Calculated properties

We ran r²SCAN+rVV10 on one He atom in ZrSiO₄ glass (most favorable site in one cell, center to nearest glass atom 2.78 Å before insertion, shortest contact after insertion 2.79 Å for He–O, no thermal motion) (remark: a learned potential made the glass) and found that its net Bader charge of the helium atom is -0.01 e, its maximum displacement magnitude among the glass matrix atoms is 0.01 angstrom and its glass strain energy is 0.00 eV. We ran r²SCAN+rVV10 on one He atom in InGaZnO₄ glass (most favorable site in one cell, center to nearest glass atom 1.87 Å before insertion, shortest contact after insertion 2.38 Å for He–O, no thermal motion) (remark: a learned potential made the glass; bonds of the glass change) and found that its net Bader charge of the helium atom is -0.03 e, its maximum displacement magnitude among the glass matrix atoms is 0.91 angstrom and its glass strain energy is 0.21 eV. When one He atom in porous carbon-doped oxide (SiCOH) with a methyl-to-silicon ratio of 2:3 (Si₂₇C₁₈O₄₅H₅₄ supercell) (most favorable site in one cell, center to nearest glass atom 2.74 Å before insertion, shortest contact after insertion 2.78 Å for He–H, no thermal motion) is calculated with r²SCAN+rVV10 (remark: the glass is a bond-switching model), the net Bader charge of the helium atom is -0.01 e, the maximum displacement magnitude among the glass matrix atoms is 0.05 angstrom and the glass strain energy is 0.00 eV. We ran r²SCAN (VASP) on He interstitial at the (111) CTB in Ge (space group Fd3̄m, no. 227) (defect charge of 0) and found that its QTAIM charge of He at the energetically most favorable site in the fault is -0.1 e, its minimum He–Ge separation for the most stable site within the fault is 2.666 angstrom, its net atomic charge of He from Bader analysis, far from the fault is -0.1 e, its smallest helium–germanium separation well away from the fault is 2.507 angstrom and its relaxation volume at a bulk-like site far from the fault plane is 4.2 Å^3. When one He atom in amorphous Si₃₆N₂₂C₂₈H₅₄ (SiCN:H, [H] = 39 at.%) (most favorable site in one cell, center to nearest glass atom 2.29 Å before insertion, shortest contact after insertion 2.30 Å for He–H, no thermal motion) is calculated with r²SCAN+rVV10 (remark: the glass is a bond-switching model), the net Bader charge of the helium atom is -0.01 e, the maximum displacement magnitude among the glass matrix atoms is 0.02 angstrom and the glass strain energy is 0.00 eV. When one He atom in organosilicate glass (SiCOH) with one methyl group to three Si (modelled as Si30C10O55H30) (at one cell's bottleneck, centred 1.97 Å from the nearest atom of the undisturbed glass, closest contact He to H 2.14 Å, at the transition state) is calculated with r²SCAN+rVV10 (remark: the glass is a bond-switching model; what the saddle joins is unconfirmed; the top is approximate, as no saddle converged), the net Bader charge of the helium atom is -0.02 e, the maximum displacement magnitude among the glass matrix atoms is 0.24 angstrom and the glass strain energy is 0.03 eV. We ran r²SCAN+rVV10 on one He atom in Zr₂Al₂O₇ glass (most favorable site in one cell, center to nearest glass atom 2.19 Å before insertion, shortest contact after insertion 2.30 Å for He–O, no thermal motion) (remark: a learned potential made the glass) and found that its net Bader charge of the helium atom is -0.04 e, its maximum displacement magnitude among the glass matrix atoms is 0.16 angstrom and its glass strain energy is 0.07 eV. We ran r²SCAN+rVV10 on one He atom in hydrogenated amorphous silicon carbonitride (SiCN:H) with 21% H (modelled as Si46N32C26H28) (at one cell's bottleneck, in a ring of 6 Si, 4 C and 2 N atoms, centred 1.35 Å from the nearest atom of the undisturbed glass, closest contact He to H 1.80 Å, at the transition state) (remark: the glass is a bond-switching model) and found that its net Bader charge of the helium atom is -0.05 e, its maximum displacement magnitude among the glass matrix atoms is 0.48 angstrom and its glass strain energy is 0.29 eV. When He_i at the I1 fault lying in the (0001) plane in ZnO (space group P6₃mc, no. 186) (defect charge of 0) is calculated with r²SCAN, the QTAIM charge of He at the energetically most favorable site in the fault is -0.05 e, the d_min(He–X) at the minimum-energy site in the fault, X = any neighbouring atom is 2.049 angstrom, the net atomic charge of He from Bader analysis, far from the fault is -0.05 e, the He nearest-neighbour distance far from the fault plane is 2.144 angstrom and the relaxation volume at a bulk-like site far from the fault plane is 3.1 Å^3. When one He atom in Ga₂O₃ glass (saddle-point configuration at one amorphous cell's Ga4O4 ring bottleneck, nearest atom 1.83 Å from the center in the gas-free matrix, minimum penetrant–matrix distance He–O 2.00 Å) is calculated with r²SCAN+rVV10 (remark: a learned potential made the glass), the net Bader charge of the helium atom is -0.05 e, the maximum displacement magnitude among the glass matrix atoms is 0.18 angstrom and the glass strain energy is 0.18 eV. We ran r²SCAN on vacancy-trapped helium in W (space group Im3̄m, no. 229) (He coordinated by 14 W) and found that its He Bader charge is -0.12 e and its volume of the He atom's Bader basin is 5.2 Å^3. When one He atom in organosilicate glass (SiCOH) with one methyl group to each Si (modelled as Si22C22O33H66) (at one cell's bottleneck, centred 1.33 Å from the nearest atom of the undisturbed glass, closest contact He to H 2.20 Å, at the transition state) is calculated with r²SCAN+rVV10 (remark: the glass is a bond-switching model), the net Bader charge of the helium atom is -0.02 e, the maximum displacement magnitude among the glass matrix atoms is 1.15 angstrom and the glass strain energy is 0.09 eV.